Relaxed structures from a DFT study of the ligand transfer F* + AlCl(CH3)2 → Cl* + AlF(CH3)2, which hands Cl to the added Zr atom (originally bonded to 6 F; already with 1 Cl in place of as many F) on β-ZrF4(100) with one added ZrF4 unit

They can include metastable forms and reference structures, such as a clean host or a free molecule. Learned potentials proposed many of the starting structures, and made any amorphous part.

A slab (ClF131Zr33), relaxed in r2SCAN+rVV10 with the first 54 atoms held:
165
Lattice="12.5928 0 0 3.1541 12.1914 0 0 0 32.5" pbc="T T F"
F 8.293 0.229 6.013
F 3.203 1.425 6
F 3.574 6.325 6.014
F 11.076 7.521 6
F 10.513 4.226 6.604
F 6.764 6.041 6.618
F 5.794 10.322 6.604
F 14.638 12.137 6.618
F 1.495 4.386 6.896
F 9.369 10.482 6.896
F 5.878 0.895 7.079
F 13.751 6.991 7.079
F 4.005 3.724 7.285
F 11.879 9.819 7.285
Zr 4.113 1.719 7.613
Zr 2.83 5.574 7.57
Zr 11.987 7.815 7.613
Zr 10.704 11.67 7.57
F 10.845 2.102 8.087
F 6.126 8.197 8.088
F 8.74 5.354 8.188
F 4.021 11.45 8.188
F 11.486 5.972 8.32
F 6.767 12.068 8.32
F 4.787 5.819 8.4
F 12.66 11.915 8.4
Zr 11.532 0.152 8.48
Zr 10.416 4.125 8.471
Zr 6.812 6.248 8.48
Zr 5.697 10.221 8.471
F 7.436 0.999 9.049
F 2.662 2.151 9
F 2.717 7.094 9.049
F 10.536 8.247 9.001
F 0.376 1.393 9.327
F 5.309 2.244 9.284
F 8.855 3.015 9.265
F 12.305 3.808 9.312
F 6.688 4.335 9.289
F 8.249 7.488 9.327
F 13.182 8.34 9.285
F 4.135 9.111 9.265
F 7.586 9.904 9.312
F 14.561 10.431 9.289
F 2.225 4.56 9.396
F 10.1 10.656 9.396
F 10.72 0.757 10.428
Zr 7.088 2.545 10.386
Zr 1.327 2.974 10.4
F 10.132 5.055 10.414
F 6.001 6.853 10.428
Zr 2.369 8.641 10.386
Zr 9.201 9.069 10.4
F 5.413 11.15 10.414
F 14.053 7.056 11.427
F 11.031 9.437 11.398
F 6.187 0.98 11.453
F 1.844 1.196 11.456
F 8.639 1.622 11.486
F 3.099 3.365 11.492
F 8.04 4.024 11.466
F 9.712 7.304 11.457
F 3.922 7.736 11.509
F 7.547 8.557 11.549
F 3.324 10.138 11.475
F 8.677 10.73 11.545
F 12.289 2.455 11.566
F 5.621 3.498 11.555
F 13.41 4.636 11.556
F 13.52 9.577 11.576
F 12.232 0.097 12.347
Zr 9.381 5.383 12.332
F 7.49 6.168 12.294
Zr 10.609 1.465 12.366
F 10.303 3.482 12.367
Zr 5.89 7.559 12.368
F 5.584 9.597 12.421
Zr 4.673 11.487 12.351
F 5.089 5.703 12.819
F 11.389 5.683 12.775
F 6.681 11.815 12.767
F 13.008 11.78 12.782
F 10.601 11.35 12.971
Zr 12.143 9.924 13.116
F 4.628 1.797 13.2
Zr 4.302 3.81 13.177
F 2.685 5.186 13.212
Zr 13.393 5.993 13.172
F 12.437 7.893 13.195
Zr 8.699 12.096 13.173
F 2.216 7.459 13.825
F 10.399 9.037 13.806
F 1.5 0.61 13.992
F 9.292 1.799 13.973
F 2.615 2.803 13.971
F 13.051 4.023 14.034
F 8.657 4.324 14.01
F 9.351 6.715 13.951
F 7.144 7.882 14.018
F 4.637 7.953 14.047
F 8.348 10.22 14.039
F 6.916 1.229 14.06
F 11.801 1.836 14.086
F 6.264 3.631 14.055
F 3.87 10.407 14.07
F 13.972 9.766 14.152
Zr 0.978 2.311 15.131
F 4.18 4.439 15.131
F 12.884 6.253 15.111
Zr 8.889 8.402 15.083
Zr 3.043 8.798 15.109
F 11.844 10.835 15.076
F 4.915 0.234 15.164
Zr 7.852 2.756 15.152
F 10.771 7.668 15.772
F 9.624 3.141 16.132
F 3.514 6.911 16.064
F 7.249 9.183 16.111
F 0.227 0.689 16.247
F 8.277 0.92 16.247
F 2.674 1.434 16.21
F 1.918 3.812 16.239
F 14.026 8.206 16.23
F 6.134 2.301 16.324
F 9.704 9.958 16.264
F 7.498 4.392 16.426
F 15.036 10.431 16.418
F 12.166 3.07 16.488
F 8.364 6.957 16.466
F 4.609 9.154 16.487
Zr 11.183 11.182 17.01
Zr 4.549 1.196 17.065
Zr 3.352 5.113 17.052
F 5.429 5.497 17.134
Zr 12.363 7.231 17.127
F 12.15 9.412 17.108
F 6.851 11.484 17.213
F 11.45 5.408 17.251
F 14.071 5.927 17.366
F 6.3 0.001 17.487
F 4.064 3.177 17.472
F 13.076 11.765 17.67
Zr 6.111 9.697 17.846
Zr 15.167 11.818 17.895
Zr 10.714 3.499 17.983
Zr 7.316 5.812 17.976
F 6.249 7.622 18.002
F 4.508 11.211 18.013
F 9.186 4.94 18.246
F 10.543 7.727 18.189
F 11.737 1.525 18.454
F 8.07 9.541 18.477
F 9.312 2.36 18.624
F 4.382 1.074 18.934
F 3.513 5.375 18.904
F 12.995 7.651 18.855
F 10.648 10.357 18.879
F 6.693 4.782 19.409
F 8.302 7.103 19.405
F 11.627 3.999 19.552
F 14.949 10.974 19.555
F 5.643 9.568 19.661
Zr 9.589 8.704 19.767
F 10.769 7.807 20.912
Cl 8.589 9.981 21.464

A slab (AlC2Cl2F131H6Zr33), relaxed in r2SCAN+rVV10 with the first 54 atoms held:
175
Lattice="12.5928 0 0 3.1541 12.1914 0 0 0 32.5" pbc="T T F"
F 8.293 0.229 6.013
F 3.203 1.425 6
F 3.574 6.325 6.014
F 11.076 7.521 6
F 10.513 4.226 6.604
F 6.764 6.041 6.618
F 5.794 10.322 6.604
F 14.638 12.137 6.618
F 1.495 4.386 6.896
F 9.369 10.482 6.896
F 5.878 0.895 7.079
F 13.751 6.991 7.079
F 4.005 3.724 7.285
F 11.879 9.819 7.285
Zr 4.113 1.719 7.613
Zr 2.83 5.574 7.57
Zr 11.987 7.815 7.613
Zr 10.704 11.67 7.57
F 10.845 2.102 8.087
F 6.126 8.197 8.088
F 8.74 5.354 8.188
F 4.021 11.45 8.188
F 11.486 5.972 8.32
F 6.767 12.068 8.32
F 4.787 5.819 8.4
F 12.66 11.915 8.4
Zr 11.532 0.152 8.48
Zr 10.416 4.125 8.471
Zr 6.812 6.248 8.48
Zr 5.697 10.221 8.471
F 7.436 0.999 9.049
F 2.662 2.151 9
F 2.717 7.094 9.049
F 10.536 8.247 9.001
F 0.376 1.393 9.327
F 5.309 2.244 9.284
F 8.855 3.015 9.265
F 12.305 3.808 9.312
F 6.688 4.335 9.289
F 8.249 7.488 9.327
F 13.182 8.34 9.285
F 4.135 9.111 9.265
F 7.586 9.904 9.312
F 14.561 10.431 9.289
F 2.225 4.56 9.396
F 10.1 10.656 9.396
F 10.72 0.757 10.428
Zr 7.088 2.545 10.386
Zr 1.327 2.974 10.4
F 10.132 5.055 10.414
F 6.001 6.853 10.428
Zr 2.369 8.641 10.386
Zr 9.201 9.069 10.4
F 5.413 11.15 10.414
F 14.082 7.048 11.44
F 9.711 7.299 11.448
F 10.998 9.434 11.447
F 6.191 0.983 11.461
F 1.837 1.191 11.456
F 8.641 1.624 11.481
F 3.1 3.355 11.482
F 5.614 3.493 11.547
F 8.035 4.028 11.467
F 3.924 7.742 11.511
F 3.318 10.142 11.476
F 8.674 10.748 11.524
F 12.289 2.455 11.564
F 13.406 4.634 11.57
F 7.552 8.56 11.554
F 13.512 9.582 11.559
Zr 9.382 5.387 12.331
F 7.493 6.174 12.302
F 12.225 0.097 12.365
Zr 10.608 1.468 12.364
F 10.301 3.485 12.364
Zr 5.889 7.557 12.365
F 5.579 9.591 12.414
Zr 4.67 11.485 12.354
F 5.088 5.701 12.807
F 11.39 5.682 12.773
F 6.676 11.803 12.771
F 12.999 11.78 12.765
F 10.588 11.314 13.023
F 12.464 7.887 13.138
Zr 12.165 9.923 13.136
F 4.615 1.793 13.212
Zr 4.299 3.808 13.169
F 2.687 5.183 13.184
Zr 13.392 5.996 13.181
Zr 8.695 12.087 13.17
F 9.374 6.747 13.937
F 2.204 7.4 13.913
F 1.497 0.61 13.991
F 6.909 1.232 14.041
F 9.292 1.8 13.961
F 2.589 2.814 13.954
F 6.263 3.645 14.03
F 8.656 4.343 14.01
F 4.625 7.937 14.046
F 7.12 7.886 14.027
F 10.51 8.998 13.956
F 8.368 10.158 13.976
F 11.813 1.869 14.08
F 13.059 4.088 14.096
F 14.016 9.733 14.131
F 3.893 10.399 14.078
F 4.902 0.177 15.146
Zr 0.981 2.304 15.138
Zr 7.842 2.76 15.141
F 4.167 4.445 15.123
F 12.738 6.352 15.128
Zr 8.862 8.401 15.093
Zr 3.078 8.794 15.139
F 11.938 10.849 15.074
F 10.626 7.601 16.006
F 9.636 3.156 16.094
F 3.539 6.923 16.119
F 7.28 9.205 16.148
F 8.264 0.955 16.232
F 2.681 1.426 16.188
F 9.708 10.002 16.199
F 0.246 0.68 16.255
F 6.075 2.307 16.251
F 1.928 3.794 16.256
F 14.041 8.205 16.256
F 7.474 4.342 16.443
F 8.228 6.896 16.358
F 15.064 10.418 16.415
F 12.167 3.066 16.489
F 4.653 9.178 16.499
Zr 11.181 11.197 16.989
Zr 4.546 1.186 17.059
Zr 3.357 5.1 17.06
Zr 12.367 7.227 17.109
F 12.126 9.357 17.087
F 5.407 5.466 17.166
F 11.493 5.41 17.327
F 14.035 5.913 17.311
F 6.841 11.48 17.253
F 6.289 0.046 17.422
F 4.054 3.176 17.489
F 13.099 11.749 17.592
Zr 6.166 9.675 17.917
Zr 15.176 11.797 17.904
Zr 10.69 3.457 17.966
Zr 7.32 5.808 17.983
F 6.189 7.612 18.016
F 4.496 11.16 18.097
F 9.186 4.89 18.213
F 11.742 1.502 18.444
F 10.868 7.668 18.538
F 8.136 9.497 18.538
F 9.294 2.29 18.562
F 13.364 7.712 18.846
F 10.612 10.453 18.751
F 4.397 1.093 18.931
F 3.42 5.401 18.917
F 8.362 7.119 19.168
F 6.694 4.8 19.434
F 11.583 3.9 19.563
F 14.836 10.985 19.56
F 5.744 9.591 19.744
Zr 9.654 8.724 19.958
H 3.319 8.48 20.057
Al 13.564 7.693 20.675
H 13.432 5.174 21.015
C 2.772 8.34 20.995
Cl 12.001 9.339 20.987
H 11.808 5.846 21.136
F 9.716 7.401 21.284
Cl 8.69 10.349 21.347
C 12.856 6.036 21.365
H 2.828 9.288 21.53
H 3.332 7.6 21.573
H 12.943 6.046 22.457

A slab (AlC2Cl2F131H6Zr33), relaxed in r2SCAN+rVV10 with the first 54 atoms held:
175
Lattice="12.5928 0 0 3.1541 12.1914 0 0 0 32.5" pbc="T T F"
F 8.293 0.229 6.013
F 3.203 1.425 6
F 3.574 6.325 6.014
F 11.076 7.521 6
F 10.513 4.226 6.604
F 6.764 6.041 6.618
F 5.794 10.322 6.604
F 14.638 12.137 6.617
F 1.495 4.386 6.896
F 9.369 10.482 6.896
F 5.878 0.895 7.079
F 13.751 6.991 7.079
F 4.005 3.724 7.285
F 11.879 9.819 7.285
Zr 4.113 1.719 7.613
Zr 2.83 5.574 7.57
Zr 11.987 7.815 7.613
Zr 10.704 11.67 7.57
F 10.845 2.102 8.087
F 6.126 8.197 8.088
F 8.74 5.354 8.188
F 4.021 11.45 8.188
F 11.486 5.972 8.32
F 6.767 12.068 8.32
F 4.787 5.819 8.4
F 12.66 11.915 8.4
Zr 11.532 0.152 8.48
Zr 10.416 4.125 8.471
Zr 6.812 6.248 8.48
Zr 5.697 10.221 8.471
F 7.436 0.999 9.049
F 2.662 2.151 9
F 2.717 7.094 9.049
F 10.536 8.247 9.001
F 0.376 1.393 9.327
F 5.309 2.244 9.284
F 8.855 3.015 9.265
F 12.305 3.808 9.312
F 6.688 4.335 9.289
F 8.249 7.488 9.327
F 13.182 8.34 9.285
F 4.135 9.111 9.265
F 7.586 9.904 9.312
F 14.561 10.431 9.289
F 2.225 4.56 9.396
F 10.1 10.656 9.396
F 10.72 0.757 10.428
Zr 7.088 2.545 10.386
Zr 1.327 2.974 10.4
F 10.132 5.055 10.414
F 6.001 6.853 10.428
Zr 2.369 8.641 10.386
Zr 9.201 9.069 10.4
F 5.413 11.15 10.414
F 14.062 7.057 11.434
F 11.016 9.438 11.42
F 6.196 0.978 11.457
F 1.84 1.194 11.456
F 8.642 1.626 11.483
F 3.098 3.358 11.491
F 5.618 3.496 11.549
F 8.038 4.028 11.466
F 9.711 7.303 11.454
F 3.923 7.738 11.509
F 3.32 10.138 11.478
F 8.678 10.738 11.536
F 12.289 2.455 11.565
F 13.409 4.635 11.558
F 7.551 8.558 11.554
F 13.512 9.581 11.562
Zr 9.383 5.385 12.332
F 7.492 6.172 12.304
F 12.228 0.096 12.354
Zr 10.609 1.468 12.365
F 10.304 3.486 12.368
Zr 5.889 7.558 12.369
F 5.582 9.593 12.416
Zr 4.671 11.486 12.351
F 5.086 5.702 12.809
F 11.392 5.687 12.765
F 6.677 11.809 12.768
F 13 11.784 12.773
F 10.595 11.333 13.005
Zr 12.155 9.925 13.124
F 4.626 1.793 13.192
Zr 4.302 3.807 13.172
F 2.683 5.177 13.201
Zr 13.393 5.991 13.178
F 12.455 7.896 13.186
Zr 8.695 12.091 13.172
F 9.367 6.725 13.948
F 2.22 7.431 13.856
F 10.443 9.02 13.864
F 1.497 0.614 13.991
F 9.288 1.801 13.965
F 2.624 2.799 13.986
F 6.263 3.634 14.041
F 13.059 4.027 14.047
F 8.657 4.332 14.01
F 4.633 7.946 14.047
F 7.133 7.884 14.032
F 8.348 10.195 14.011
F 6.908 1.226 14.061
F 11.799 1.843 14.088
F 14.012 9.769 14.119
F 3.89 10.409 14.076
Zr 0.976 2.303 15.138
Zr 7.85 2.758 15.146
F 4.179 4.465 15.121
F 12.82 6.266 15.106
Zr 8.883 8.403 15.086
Zr 3.053 8.802 15.114
F 11.9 10.824 15.087
F 4.891 0.215 15.156
F 10.704 7.663 15.893
F 9.629 3.146 16.124
F 3.52 6.948 16.109
F 7.282 9.198 16.15
F 0.211 0.68 16.249
F 8.279 0.93 16.234
F 2.659 1.413 16.223
F 1.928 3.795 16.242
F 13.991 8.219 16.186
F 9.7 10.001 16.218
F 6.109 2.31 16.289
F 7.488 4.375 16.423
F 8.317 6.934 16.429
F 15.038 10.414 16.433
F 12.168 3.067 16.5
F 4.64 9.19 16.473
Zr 3.355 5.112 17.045
Zr 11.175 11.191 17.003
Zr 4.545 1.199 17.06
F 5.42 5.49 17.133
Zr 12.383 7.232 17.142
F 12.117 9.407 17.151
F 11.48 5.404 17.306
F 14.069 5.911 17.314
F 6.871 11.476 17.261
F 6.297 0.047 17.45
F 4.062 3.179 17.464
F 13.074 11.761 17.667
Zr 6.122 9.688 17.87
Zr 15.163 11.807 17.907
Zr 10.704 3.487 17.984
Zr 7.31 5.81 17.971
F 6.209 7.624 17.984
F 4.506 11.203 18.035
F 9.181 4.921 18.228
F 10.664 7.677 18.385
F 11.741 1.516 18.464
F 9.303 2.335 18.604
F 8.11 9.524 18.554
F 13.167 7.677 18.804
F 10.507 10.407 18.806
F 4.398 1.099 18.935
F 3.483 5.368 18.901
F 8.284 7.115 19.289
F 6.689 4.778 19.407
F 11.569 3.968 19.592
F 14.925 10.966 19.568
F 5.642 9.567 19.681
Zr 9.599 8.705 19.842
H 13.204 6.083 20.689
F 10.11 7.057 21.023
Cl 11.747 9.307 21.116
Cl 8.309 9.612 21.572
C 12.96 6.085 21.752
H 12.748 5.053 22.043
Al 11.489 7.255 22.199
H 13.864 6.388 22.289
H 9.9 8.257 23.946
C 10.752 7.574 23.96
H 10.416 6.641 24.422
H 11.502 8.003 24.63

A slab (AlC2Cl2F131H6Zr33), relaxed in r2SCAN+rVV10 with the first 54 atoms held:
175
Lattice="12.5928 0 0 3.1541 12.1914 0 0 0 32.5" pbc="T T F"
F 8.293 0.229 6.013
F 3.203 1.425 6
F 3.574 6.325 6.014
F 11.076 7.521 6
F 10.513 4.226 6.604
F 6.764 6.041 6.618
F 5.794 10.322 6.604
F 14.638 12.137 6.617
F 1.495 4.386 6.896
F 9.369 10.482 6.896
F 5.878 0.895 7.079
F 13.751 6.991 7.079
F 4.005 3.724 7.285
F 11.879 9.819 7.285
Zr 4.113 1.719 7.613
Zr 2.83 5.574 7.57
Zr 11.987 7.815 7.613
Zr 10.704 11.67 7.57
F 10.845 2.102 8.087
F 6.126 8.197 8.088
F 8.74 5.354 8.188
F 4.021 11.45 8.188
F 11.486 5.972 8.32
F 6.767 12.068 8.32
F 4.787 5.819 8.4
F 12.66 11.915 8.4
Zr 11.532 0.152 8.48
Zr 10.416 4.125 8.471
Zr 6.812 6.248 8.48
Zr 5.697 10.221 8.471
F 7.436 0.999 9.049
F 2.662 2.151 9
F 2.717 7.094 9.049
F 10.536 8.247 9.001
F 0.376 1.393 9.327
F 5.309 2.244 9.284
F 8.855 3.015 9.265
F 12.305 3.808 9.312
F 6.688 4.335 9.289
F 8.249 7.488 9.327
F 13.182 8.34 9.285
F 4.135 9.111 9.265
F 7.586 9.904 9.312
F 14.561 10.431 9.289
F 2.225 4.56 9.396
F 10.1 10.656 9.396
F 10.72 0.757 10.428
Zr 7.088 2.545 10.386
Zr 1.327 2.974 10.4
F 10.132 5.055 10.414
F 6.001 6.853 10.428
Zr 2.369 8.641 10.386
Zr 9.201 9.069 10.4
F 5.413 11.15 10.414
F 14.06 7.056 11.433
F 11.02 9.438 11.414
F 6.193 0.98 11.457
F 1.841 1.194 11.456
F 8.641 1.625 11.484
F 3.098 3.36 11.491
F 8.038 4.027 11.467
F 9.711 7.302 11.455
F 3.923 7.737 11.509
F 3.321 10.139 11.477
F 8.676 10.738 11.536
F 12.29 2.455 11.567
F 5.618 3.497 11.55
F 13.409 4.635 11.558
F 7.55 8.557 11.554
F 13.515 9.579 11.566
Zr 9.382 5.384 12.332
F 7.491 6.17 12.302
F 12.228 0.096 12.352
Zr 10.609 1.467 12.365
F 10.304 3.484 12.367
Zr 5.889 7.558 12.368
F 5.583 9.594 12.416
Zr 4.671 11.487 12.351
F 5.087 5.702 12.813
F 11.391 5.686 12.769
F 6.677 11.812 12.767
F 13.001 11.782 12.773
F 10.595 11.337 12.994
Zr 12.152 9.925 13.122
F 4.626 1.794 13.195
Zr 4.301 3.807 13.173
F 2.683 5.179 13.203
Zr 13.393 5.992 13.176
F 12.451 7.895 13.189
Zr 8.695 12.092 13.172
F 10.432 9.023 13.847
F 9.361 6.722 13.948
F 2.219 7.437 13.851
F 1.497 0.613 13.992
F 9.29 1.8 13.968
F 2.618 2.801 13.981
F 6.264 3.634 14.044
F 13.055 4.028 14.046
F 8.66 4.328 14.012
F 4.635 7.948 14.047
F 7.134 7.882 14.029
F 8.345 10.199 14.013
F 6.909 1.225 14.063
F 11.799 1.84 14.09
F 14.002 9.766 14.128
F 3.885 10.409 14.072
Zr 0.975 2.305 15.137
Zr 7.851 2.755 15.148
F 4.176 4.455 15.124
F 12.839 6.266 15.109
Zr 8.883 8.404 15.082
Zr 3.053 8.802 15.113
F 11.887 10.83 15.078
F 4.893 0.219 15.156
F 10.717 7.661 15.861
F 9.627 3.139 16.135
F 3.524 6.938 16.099
F 7.273 9.2 16.137
F 8.275 0.933 16.242
F 2.663 1.42 16.219
F 1.921 3.802 16.242
F 14.009 8.215 16.205
F 9.699 9.993 16.22
F 0.222 0.68 16.256
F 6.111 2.314 16.296
F 7.496 4.38 16.421
F 8.325 6.944 16.437
F 15.038 10.422 16.423
F 12.166 3.065 16.5
F 4.632 9.189 16.476
Zr 3.351 5.113 17.047
Zr 11.173 11.188 17.005
Zr 4.545 1.2 17.061
F 5.421 5.476 17.129
Zr 12.377 7.234 17.133
F 12.122 9.403 17.124
F 11.468 5.409 17.284
F 14.067 5.919 17.335
F 6.864 11.479 17.255
F 6.291 0.039 17.449
F 4.056 3.179 17.47
F 13.076 11.762 17.658
Zr 6.127 9.687 17.864
Zr 15.162 11.805 17.904
Zr 10.708 3.499 17.989
Zr 7.304 5.811 17.964
F 6.195 7.621 17.965
F 4.503 11.191 18.048
F 9.182 4.938 18.238
F 10.624 7.683 18.338
F 11.733 1.512 18.464
F 8.12 9.512 18.526
F 9.31 2.36 18.636
F 13.106 7.679 18.82
F 10.545 10.405 18.805
F 4.396 1.094 18.934
F 3.493 5.377 18.901
F 8.249 7.136 19.295
F 6.693 4.786 19.409
F 11.628 3.983 19.566
F 14.91 10.945 19.555
F 5.688 9.566 19.687
Zr 9.599 8.69 19.828
F 11.449 9.057 20.726
H 13.444 6.193 20.981
H 14.358 7.648 21.336
Cl 10.101 6.728 21.402
Cl 8.496 9.894 21.505
C 13.579 6.984 21.722
Al 11.955 7.963 22.099
H 13.972 6.525 22.634
H 10.526 9.316 23.749
C 11.518 8.86 23.758
H 12.239 9.653 23.979
H 11.552 8.165 24.603

A slab (AlC2Cl2F131H6Zr33), relaxed in r2SCAN+rVV10 with the first 54 atoms held:
175
Lattice="12.5928 0 0 3.1541 12.1914 0 0 0 32.5" pbc="T T F"
F 8.293 0.229 6.013
F 3.203 1.425 6
F 3.574 6.325 6.014
F 11.076 7.521 6
F 10.513 4.226 6.604
F 6.764 6.041 6.618
F 5.794 10.322 6.604
F 14.638 12.137 6.618
F 1.495 4.386 6.896
F 9.369 10.482 6.896
F 5.878 0.895 7.079
F 13.751 6.991 7.079
F 4.005 3.724 7.285
F 11.879 9.819 7.285
Zr 4.113 1.719 7.613
Zr 2.83 5.574 7.57
Zr 11.987 7.815 7.613
Zr 10.704 11.67 7.57
F 10.845 2.102 8.087
F 6.126 8.197 8.088
F 8.74 5.354 8.188
F 4.021 11.45 8.188
F 11.486 5.972 8.32
F 6.767 12.068 8.32
F 4.787 5.819 8.4
F 12.66 11.915 8.4
Zr 11.532 0.152 8.48
Zr 10.416 4.125 8.471
Zr 6.812 6.248 8.48
Zr 5.697 10.221 8.471
F 7.436 0.999 9.049
F 2.662 2.151 9
F 2.717 7.094 9.049
F 10.536 8.247 9.001
F 0.376 1.393 9.327
F 5.309 2.244 9.284
F 8.855 3.015 9.265
F 12.305 3.808 9.312
F 6.688 4.335 9.289
F 8.249 7.488 9.327
F 13.182 8.34 9.285
F 4.135 9.111 9.265
F 7.586 9.904 9.312
F 14.561 10.431 9.289
F 2.225 4.56 9.396
F 10.1 10.656 9.396
F 10.72 0.757 10.428
Zr 7.088 2.545 10.386
Zr 1.327 2.974 10.4
F 10.132 5.055 10.414
F 6.001 6.853 10.428
Zr 2.369 8.641 10.386
Zr 9.201 9.069 10.4
F 5.413 11.15 10.414
F 6.185 0.964 11.441
F 9.71 7.295 11.444
F 1.817 1.184 11.452
F 8.635 1.639 11.486
F 12.276 2.446 11.547
F 3.111 3.314 11.463
F 5.618 3.479 11.548
F 8.025 4.053 11.468
F 14.12 7.046 11.455
F 3.937 7.758 11.51
F 10.967 9.459 11.487
F 13.494 9.604 11.517
F 3.311 10.153 11.476
F 8.681 10.754 11.524
F 13.39 4.611 11.59
F 7.561 8.558 11.56
Zr 9.387 5.395 12.339
F 12.202 0.088 12.406
Zr 10.608 1.469 12.359
F 10.291 3.489 12.364
F 7.5 6.196 12.368
Zr 5.897 7.562 12.372
F 5.579 9.586 12.401
Zr 4.663 11.48 12.352
F 11.393 5.68 12.743
F 12.957 11.787 12.741
F 5.089 5.697 12.761
F 6.67 11.796 12.771
Zr 4.288 3.817 13.144
F 2.685 5.172 13.077
F 12.518 7.899 13.067
F 4.596 1.793 13.213
Zr 13.378 6 13.204
Zr 12.194 9.915 13.156
F 10.562 11.266 13.167
Zr 8.688 12.079 13.16
F 6.912 1.3 13.902
F 8.322 10.1 13.941
F 1.496 0.637 13.964
F 9.322 1.795 13.971
F 11.835 1.945 14.05
F 2.593 2.841 13.979
F 6.223 3.696 14.045
F 8.658 4.337 14.03
F 9.417 6.76 13.952
F 2.205 7.274 14.038
F 4.6 7.887 14.028
F 10.582 8.908 14.003
F 14.156 9.702 14
F 7.087 7.958 14.083
F 3.96 10.402 14.084
F 13.109 4.158 14.193
F 4.923 0.138 15.128
Zr 0.984 2.299 15.138
Zr 7.815 2.735 15.094
F 4.091 4.567 15.08
F 12.52 6.455 15.078
Zr 8.886 8.432 15.104
Zr 3.1 8.784 15.127
F 12.12 10.707 15.099
F 9.788 10.278 15.909
F 8.17 0.896 16.108
F 2.689 1.324 16.144
F 6.034 2.247 16.147
F 8.106 6.737 16.109
F 13.923 8.298 16.124
F 0.206 0.687 16.183
F 9.563 3.075 16.176
F 3.561 7.061 16.293
F 10.46 7.793 16.34
F 4.872 9.244 16.329
F 1.943 3.648 16.376
F 12.129 3.096 16.478
F 7.396 4.241 16.464
F 15.244 10.308 16.472
F 7.623 9.131 16.558
Zr 4.529 1.138 17.049
Zr 3.327 5.086 17.027
F 14.03 5.884 16.995
Zr 11.211 11.221 17
F 13.309 11.88 17.062
F 5.374 5.449 17.162
Zr 12.425 7.284 17.174
F 6.911 11.375 17.276
F 4.124 3.163 17.413
F 11.477 5.483 17.412
F 12.173 9.457 17.35
F 6.282 0.123 17.52
Zr 7.301 5.81 17.823
Zr 15.168 11.832 17.849
Zr 10.711 3.496 17.981
F 6.181 7.602 17.993
Zr 6.026 9.665 17.968
F 4.537 11.295 18.045
F 9.146 4.872 18.167
F 10.016 10.069 18.349
F 11.792 1.532 18.459
F 8.537 7.283 18.647
F 9.369 2.323 18.727
F 13.481 7.571 18.71
F 4.113 1.078 18.893
F 3.293 5.287 18.889
F 11.674 11.913 18.901
F 11.02 7.707 18.978
F 7.668 9.604 19.317
F 14.67 10.882 19.392
F 6.797 5.142 19.509
F 5.023 9.338 19.529
H 6.752 2.235 19.594
F 11.577 3.962 19.591
Zr 9.499 8.699 19.786
Al 8.242 0.41 20.536
C 6.768 1.66 20.525
H 5.786 1.203 20.646
H 10.551 1.256 21.181
H 6.89 2.392 21.329
Cl 10.454 10.471 21.287
C 9.887 0.468 21.549
H 13.594 11.719 21.531
Cl 8.983 7.474 21.71
H 9.674 0.702 22.596
